First-principles data

According to r2SCAN, Ru in an interstitial position (Ru_i) in monoclinic HfO2 (space group P21/c) (total spin moment of 0 μB in the 0 charge state and 1 μB in the -1 charge state, with a metastable structure in the 0 charge state) (remark: a lower electronic state was found; one charge is never the lowest (negative U); from an extrapolated curve; such barriers missed their lab check, and real ones can be far lower) has a classical barrier for electron capture at charge state 0 (configuration-coordinate diagram) of 0.04 eV and a Marcus electron-capture barrier, q = 0 of 0.03 eV.